Computed values

r2SCAN+rVV10 gives Ga2GeSb (I-42d) a Fermi-level DOS projected onto Ga 4s orbitals (per eV per Ga atom) of 0.017, a Fermi-level DOS projected onto Ga 4p orbitals (per eV per Ga atom) of 0.31, a Fermi-level DOS projected onto Ge 4s orbitals (per eV per Ge atom) of 0.009, a Fermi-level DOS projected onto Ge 4p orbitals (per eV per Ge atom) of 0.67, a Fermi-level DOS projected onto Sb 5s orbitals (per eV per Sb atom) of 0.009 and a Fermi-level DOS projected onto Sb 5p orbitals (per eV per Sb atom) of 0.54.